{"compound": "K2GdF5", "space_group": "Pnma", "method": "r²SCAN", "K 3p orbital occupancy per atom": 6.0, "potassium 3p band centre (filled states only, valence band top at zero) [eV]": -9.59, "Gd 5d orbital occupancy per atom": 1.0, "gadolinium 5d band centre (filled states only, valence band top at zero) [eV]": -2.11, "Gd 4f orbital occupancy per atom": 7.1, "gadolinium 4f band centre (filled states only, valence band top at zero) [eV]": -0.67}
{"compound": "Ga1 Te1", "space_group": "R3m", "method": "r2SCAN+rVV10", "Ga 4s orbital occupancy per atom": 1.2, "gallium 4s band centre (filled states only, valence band top at zero) [eV]": -7.11, "Ga 4p orbital occupancy per atom": 1.9, "Te 5s orbital occupancy per atom": 1.7, "tellurium 5s band centre (filled states only, valence band top at zero) [eV]": -11.59, "Te 5p orbital occupancy per atom": 4.2}
{"compound": "Ir1 Pd4 Y5", "space_group": "P4/mmm", "method": "r²SCAN", "Y 4d orbital occupancy per atom": 2.0, "barycentre of the filled part of the Y 4d band referenced to the Fermi energy [eV]": -2.59, "Ir 5d orbital occupancy per atom": 8.0, "barycentre of the filled part of the Ir 5d band referenced to the Fermi energy [eV]": -2.57, "Pd 4d orbital occupancy per atom": 9.3, "barycentre of the filled part of the Pd 4d band referenced to the Fermi energy [eV]": -3.45}
{"compound": "ScPa3N6", "space_group": "Cmc21", "method": "r²SCAN", "N 2p orbital occupancy per atom": 3.8, "nitrogen 2p band centre (filled states only, valence band top at zero) [eV]": -2.18}
{"compound": "Cl1 Gd1 O4 S1", "space_group": "P21/c", "method": "r²SCAN", "Cl 3p orbital occupancy per atom": 5.5, "chlorine 3p band centre (filled states only, valence band top at zero) [eV]": -1.52, "O 2p orbital occupancy per atom": 4.8, "oxygen 2p band centre (filled states only, valence band top at zero) [eV]": -3.69}
{"compound": "Mg2 P2 Rh5 Si1", "space_group": "P4/mbm", "method": "r²SCAN", "Rh 4d orbital occupancy per atom": 8.4, "barycentre of the filled part of the Rh 4d band referenced to the Fermi energy [eV]": -3.36, "Si 3p orbital occupancy per atom": 2.9, "barycentre of the filled part of the Si 3p band referenced to the Fermi energy [eV]": -4.18, "P 3p orbital occupancy per atom": 3.6, "barycentre of the filled part of the P 3p band referenced to the Fermi energy [eV]": -6.15}
{"compound": "SrAgGa2Sn", "space_group": "Imm2", "method": "r²SCAN", "Ag 4d orbital occupancy per atom": 9.8, "barycentre of the filled part of the Ag 4d band referenced to the Fermi energy [eV]": -5.23, "Ga 4s orbital occupancy per atom": 1.2, "barycentre of the filled part of the Ga 4s band referenced to the Fermi energy [eV]": -6.67, "Ga 4p orbital occupancy per atom": 2.4, "barycentre of the filled part of the Ga 4p band referenced to the Fermi energy [eV]": -3.24}
{"compound": "Ca2 Pd12 Si7", "space_group": "P-3", "method": "r²SCAN", "Pd 4d orbital occupancy per atom": 9.3, "barycentre of the filled part of the Pd 4d band referenced to the Fermi energy [eV]": -3.85, "Si 3p orbital occupancy per atom": 2.9, "barycentre of the filled part of the Si 3p band referenced to the Fermi energy [eV]": -3.94}